DFT results

CoRuWTe6 [P-1] by r²SCAN+rVV10 => formation enthalpy -0.17 eV atom⁻¹
MoAgPO4F2 [C2, #5] by r²SCAN+U => formation enthalpy -2.12 eV atom⁻¹
Ru2Fe4ZrSc2Sb3 [I4/mmm, #139] by PBEsol => formation enthalpy -0.38 eV atom⁻¹
MgB12H9 [C2, #5] by r²SCANh => formation enthalpy -0.25 eV atom⁻¹
ScO2 [P42/nmc, #137] by r2SCAN => formation enthalpy -2.87 eV atom⁻¹
MgCu2O4 [I41/amd, #141] by r2SCAN => formation enthalpy -1.25 eV atom⁻¹
Ag2GaBO4 [P1] by r2SCAN => formation enthalpy -1.47 eV atom⁻¹
MoTiSi2 [Cm, #8] by r2SCAN => formation enthalpy -0.58 eV atom⁻¹
Mo3NiTe4 [P-1, #2] by r²SCAN+rVV10 => formation enthalpy -0.23 eV atom⁻¹
B2TeS2 [P-1, #2] by r²SCAN+rVV10 => formation enthalpy -0.37 eV atom⁻¹
BaCa2O3 [Pnma] by r2SCAN => formation enthalpy -2.81 eV atom⁻¹
HgGe2Bi2 [I41/amd, #141] by r²SCAN+rVV10 => formation enthalpy 0.23 eV atom⁻¹